Calculated properties

1. NdVO4 in P21/c: DFT-r2SCAN shear modulus of elasticity 47 GPa, Young's modulus of elasticity 123 GPa
2. Nb2SiTe4 in P21/c, no. 14, spin-restricted: r2SCAN+rVV10 shear modulus of elasticity 25.4 GPa, Young's modulus of elasticity 62.8 GPa
3. Ta2Bi2CaO9 in C2/m, no. 12: r2SCAN+rVV10 shear modulus of elasticity 56 GPa, Young's modulus of elasticity 140 GPa
4. ZnGa4As4S in Imm2: DFT-r2SCAN shear modulus of elasticity 45 GPa, Young's modulus of elasticity 111 GPa
5. InZrSe3 in R-3: DFT-r2SCAN shear modulus of elasticity 13 GPa, Young's modulus of elasticity 32 GPa
6. GeSi2 in P-3m1, no. 164: r2SCAN+rVV10 shear modulus of elasticity 65 GPa, Young's modulus of elasticity 157 GPa
7. Al2Cu8Si in C2/m, no. 12: DFT-r2SCAN shear modulus of elasticity 51 GPa, Young's modulus of elasticity 137 GPa
8. Re3ON in R-3m: DFT-r2SCAN shear modulus of elasticity 78 GPa, Young's modulus of elasticity 196 GPa
9. BiLiS2 in P3m1, no. 156: DFT-r2SCAN shear modulus of elasticity 16 GPa, Young's modulus of elasticity 43 GPa
10. MgZr4N6 in C2/m: DFT-PBEsol shear modulus of elasticity 117 GPa, Young's modulus of elasticity 291 GPa
11. LuB3C in P4/mbm: DFT-r2SCAN shear modulus of elasticity 117 GPa, Young's modulus of elasticity 297 GPa
12. Si3As4 in C2/m, no. 12: DFT-r2SCAN shear modulus of elasticity 16 GPa, Young's modulus of elasticity 37 GPa
13. PbGeF6 in R-3: DFT-r2SCAN shear modulus of elasticity 26 GPa, Young's modulus of elasticity 67 GPa
14. Y4Sc7ZrO16 in Pm: DFT-r2SCAN shear modulus of elasticity 94 GPa, Young's modulus of elasticity 242 GPa
15. Cu3GeTa3O11 in R-3c, no. 167: r2SCAN+U shear modulus of elasticity 66 GPa, Young's modulus of elasticity 180 GPa
16. NbTi2B6 in P6/mmm, no. 191: DFT-r2SCAN shear modulus of elasticity 252 GPa, Young's modulus of elasticity 577 GPa
17. Au3GdO6 in I41/a, no. 88: DFT-r2SCAN shear modulus of elasticity 45 GPa, Young's modulus of elasticity 117 GPa
18. Hf12Mg3YC4N12 in Fmm2, no. 42: DFT-r2SCAN shear modulus of elasticity 188 GPa, Young's modulus of elasticity 448 GPa
19. ScSbS3 in Pnma: DFT-r2SCAN shear modulus of elasticity 21 GPa, Young's modulus of elasticity 51 GPa
20. VMg4O5 in R-3m, no. 166: r2SCAN+U shear modulus of elasticity 129 GPa, Young's modulus of elasticity 308 GPa
21. SbNOF6 in P-1, no. 2: r2SCAN+rVV10 shear modulus of elasticity 9 GPa, Young's modulus of elasticity 23 GPa
22. Cs2SnBr2Cl4 in I4/mmm: DFT-r2SCAN shear modulus of elasticity 6 GPa, Young's modulus of elasticity 16 GPa
23. TiPbTeO6 in Pna21, no. 33: DFT-r2SCAN shear modulus of elasticity 76 GPa, Young's modulus of elasticity 192 GPa
24. Pt5BiSe3 in Pc, no. 7: DFT-r2SCAN shear modulus of elasticity 41 GPa, Young's modulus of elasticity 111 GPa
25. CaMg2C3O9 in Cc, no. 9: DFT-r2SCAN shear modulus of elasticity 44 GPa, Young's modulus of elasticity 111 GPa
26. In3LiSe4 in Pm-3m, no. 221: DFT-r2SCAN shear modulus of elasticity 32 GPa, Young's modulus of elasticity 81 GPa
27. CuLuO2 in R-3m, no. 166: DFT-r2SCAN shear modulus of elasticity 40 GPa, Young's modulus of elasticity 110 GPa
28. ordered Ge1.5Si0.5Te3 in R3, no. 146: r2SCAN+rVV10 shear modulus of elasticity 10 GPa, Young's modulus of elasticity 26 GPa
29. Ag3Ba6TlTe14 in P63/mcm, no. 193: r2SCAN+rVV10 shear modulus of elasticity 20 GPa, Young's modulus of elasticity 50 GPa
30. B3ON2H in Cm, no. 8: r2SCAN+rVV10 shear modulus of elasticity 31 GPa, Young's modulus of elasticity 77 GPa
31. AlZnKS3 in Cc, no. 9: DFT-r2SCAN shear modulus of elasticity 20 GPa, Young's modulus of elasticity 54 GPa
32. brookite (TiO2): DFT-r2SCAN shear modulus of elasticity 90 GPa, Young's modulus of elasticity 236 GPa; vs expt.: TiO2 (rutile, P42/mnm): shear modulus 112.4 GPa (298 K, isotropic average); TiO2 (tetragonal): Young's modulus 287 GPa (293 K, polycrystal average from single-crystal data)